Simulation summary

compound; case; functional; remark; result
the reaction H2* → 2 H* on Rh(111) precovered with 11.9 F per nm²; 1.01 nm² cell; rev-vdW-DF2; not checked against measurements; reaction energy (each species adsorbed separately) 0.64 eV
pristine copper (111) substrate; O atom (bonded to C and Si, and to Cu of the surface) of intact adsorbed Si(OEt)4, surface concentration Γ = 0.67 nm⁻²; r²SCAN on r²SCAN+rVV10 geometries; -; "Bader charge of O (ground state) -1.40 e; Bader charge of O (with the core hole, counting its charge) -0.82 e; adsorbate's gain of Bader electrons with the core hole (which overstates the charge transfer) 0.30"
gas-phase protolysis Ni(CH2CHCH2)Cp + HN(CH3)2 → Ni(N(CH3)2)Cp + CH3CHCH2; -; ωB97M-V//ωB97X-D3(BJ); this method missed its lab check on activation energies; activation enthalpy at 298 K (from separated reactants, triplet path) 85.6 kJ/mol
bare rutile TiO2(110); ordered monolayer of the carboxylic acid C8H8O2 (R-COOH → RCOO* + H*, R = benzyl, H* on a surface anion), 2-molecule cell, 3.49 molecules/nm²; rev-vdW-DF2; "this kind of calculation missed its lab check; sensitive to the slab's thickness"; monolayer thickness (from the uncoated surface's top atom to the molecules', not counting H) 5.4 Å